Simulation summary

crystal, symmetry, theory, atomic volume [Å^3/atom]
ZnAgPt2, P4/mmm, r2SCAN, 15.2
Zn4S2SeTe, Pm, r2SCAN, 22.5